First-principles data

[RPBE] isolated Co adatom on Ru(0001) whose top layer contains Zn at a fraction of 1/4 (remark: the same calculation in r2SCAN+rVV10 missed its lab check on metal adatoms; the added element's arrangement is assumed): atomic adsorption energy with respect to the isolated atom (negative means binding) = -3.643 eV
[RPBE] Hf monomer on Ag(111) (remark: the same calculation in r2SCAN+rVV10 missed its lab check on metal adatoms; functionals disagree on its spin): atomic adsorption energy with respect to the isolated atom (negative means binding) = -2.313 eV